Simulation summary

Task: estimate the HSE06 result for Hf3ZrO8(102) (P-1) (top layer 4 O, then 2 O, from the bulk band edges).
Answer: ionisation energy 6.93 eV

Task: estimate the r2SCAN+rVV10 result for MoSbOF9(10-2) (P2_1/c) (top layer F, then F, from the bulk band edges).
Answer: ionisation energy 10.27 eV

Q: What does r2SCAN+U give for Sr2NiTeO6(110) (Fm-3m) (top layer 2 O, then Sr2NiTeO2, from the bulk band edges)?
A: The ionisation energy is 6.84 eV.

Q: What does HSE06 give for alpha-trimagnesium dibismuthide(0001) (top layer half a layer of Mg, then Bi, from the bulk band edges)?
A: The ionisation energy is 3.79 eV.

Q: What does r2SCAN+U give for double perovskite strontium nickel tungstate(101) (I4/m) (top layer half a layer of Ni, then O, from the bulk band edges)?
A: The ionisation energy is 5.01 eV.

Q: What does r2SCAN give for monoclinic Y4Al2O9(20-1) (top layer half a layer of AlO2, then half a layer of Y4O5, half a layer of AlO2 and AlO2, from the bulk band edges)?
A: The ionisation energy is 6.23 eV.

Task: estimate the r2SCAN+rVV10 result for Mg2MnTe3(010) (Cc) (top layer Mg2Te2, then MgMnTe2, from the bulk band edges).
Answer: ionisation energy 5.93 eV

Q: What does r2SCAN give for calcium selenite(100) (P2_1/c) (top layer O, then Se, from the bulk band edges)?
A: The ionisation energy is 6.16 eV.

Q: What does HSE06 give for YSc3O6(001) (P2_1/m) (top layer O, then ScO, from the bulk band edges)?
A: The ionisation energy is 6.45 eV.

Task: estimate the HSE06 result for B2AsP(001) (I-42d) (top layer half a layer of B, then AsP, from the bulk band edges).
Answer: ionisation energy 5.27 eV

Q: What does r2SCAN give for Ba3In4O9(01-12) (R32) (top layer half a layer of BaO, then O, from the bulk band edges)?
A: The ionisation energy is 4.44 eV.

Task: estimate the HSE06 result for columbite-type magnesium metavanadate(110) (top layer O, then O and V, from the bulk band edges).
Answer: ionisation energy 9.37 eV

Task: estimate the HSE06 result for Al4SnO7(100) (Pmn2_1) (top layer half a layer of SnO, then AlO, from the bulk band edges).
Answer: ionisation energy 6.75 eV

Q: What does HSE06 give for Cu2ZnSnSeS3(11-1) (P1) (top layer SnS2, then Cu, from the bulk band edges)?
A: The ionisation energy is 5.44 eV.

Task: estimate the HSE06 result for the (100) surface of VO2 (Pca21) (ending in O over O and V, from the bulk band edges).
Answer: ionisation energy 8.69 eV

Task: estimate the HSE06 result for the (10-14) surface of Ca2NBr (R-3m) (ending in Ca over NBr, from the bulk band edges).
Answer: ionisation energy 4.40 eV